compound  space group  case  method  calculated band gap [eV]
Mo₂Te₆W  C2/m  -1.2% isotropic strain within the (001) plane  HSE06  0.00